DFT results

With DFT (r2SCAN), we obtain for ScKS2 (P63/mmc) an effective mass of electrons in the (001) plane of 0.70 mₑ and a me* along c of 1.1 mₑ.